First-principles data

formula  symmetry  system  theory  remark  ΔE$_{sub}$ [eV]
trigonal Y$_{9}$In$_{3}$O$_{2}$  P$\bar{3}$m1  Cd$_{\mathrm{In}}$ defect (site 1 of 2), 1 in 6  MS1  doubtful: it includes the strain energy of another functional's geometry  0.5
trigonal niobium monosulfide (NbS)  P3m1  Li$_{\mathrm{Nb}}$ defect, 1 in 18  r2SCAN  -  -1.1
orthorhombic Ti$_{2}$WCuAl$_{8}$  Amm2  Fe$_{\mathrm{Al}}$ defect (next to 8 Al, 1 Cu, 2 Ti and 1 W), 1 in 24  PBEsol  -  -0.1
orthorhombic Au$_{7}$InSn$_{2}$Sb$_{2}$  Fmmm  Zn$_{\mathrm{Au}}$ defect (6-fold site), 1 in 14  r2SCAN  doubtful  0.3
triclinic InGa$_{5}$Sb$_{6}$  P1  Pb$_{\mathrm{In}}$ defect, 1 in 4  r2SCAN  doubtful  1.0
cubic HfCrRuAl  F$\bar{4}$3m  Ti$_{\mathrm{Cr}}$ defect, 1 in 8  r2SCAN  -  0.6
tetragonal Zr$_{5}$Fe$_{2}$Pd  I4/mcm  Mo$_{\mathrm{Fe}}$ defect, 1 in 8  AM05  doubtful: it includes the strain energy of another functional's geometry  1.0
hexagonal Ti$_{4}$AuC$_{2}$As  P$\bar{6}$m2  Ag$_{\mathrm{Au}}$ defect, 1 in 4  r2SCAN  -  0.8
orthorhombic Cd$_{2}$ZnSe$_{3}$  Imm2  Cu$_{\mathrm{Cd}}$ defect, 1 in 10  PBEsol+D3  doubtful: it includes the strain energy of another functional's geometry  1.7
SiC  P3m1  Cl substituting for C (site 2 of 5), 1 in 20  LDA  doubtful: it includes the strain energy of another functional's geometry  3.7
monoclinic ScCu$_{4}$Ga$_{3}$O$_{8}$  P2/m  Si$_{\mathrm{Ga}}$ defect (site 3 of 3), 1 in 6  r2SCAN  -  0.4
orthorhombic Sr$_{4}$TiCoO$_{8}$  Cmmm  N$_{\mathrm{O}}$ defect (next to 1 Co), 1 in 16  r2SCAN+rVV10  doubtful: it includes the strain energy of another functional's geometry  4.2